Calculated properties

hydroxylated low-cristobalite SiO2(101) with 4.9 non-geminal silanols per nm², etch step (*NH)2(*O)SiF + HF(g) + NH3(g) → (*NH)(*O)SiF2···*NH2 + NH3(g) (HF adding across the Si-N back bond, with NH3 as the proton's relay; NH in place of two of the site's O neighbours), 1.63 nm² cell
functional: transition-state theory on RPBE//r2SCAN+rVV10
remark: r2SCAN+rVV10 missed its lab check on barriers; a higher saddle may lie on the way; the products lie above the transition state; the saddle covers only a later part of the step; this method's largest rise lies between other states
log10 of the rate constant of crossing the barrier in s⁻¹ (from the adsorbed state, 25 °C): 2.3
log10 of the rate constant of crossing the barrier in s⁻¹ (from the adsorbed state, 250 °C): 6.8
log10 of the rate constant of crossing the barrier in s⁻¹ (from the adsorbed state, 600 °C): 9.2

β-Si3N4(0001) with 6.0 NH2 and 6.0 NH per nm², reaction N-H* + AlMeCl2 → N-AlCl2* + CH4 (first ligand exchange), 1.50 nm² cell
functional: transition-state theory on HSE06-D3(BJ)//r2SCAN+rVV10 with a ωB97M-V cluster correction
remark: r2SCAN+rVV10 missed its lab check on barriers
log10 of the rate constant of crossing the barrier in s⁻¹ (from the adsorbed state, 100 °C): -9.3
log10 of the rate constant of crossing the barrier in s⁻¹ (from the adsorbed state, 200 °C): -4.5
log10 of the rate constant of crossing the barrier in s⁻¹ (from the adsorbed state, 300 °C): -1.3
log10 of the rate constant of crossing the barrier in s⁻¹ (from the adsorbed state, 400 °C): 0.9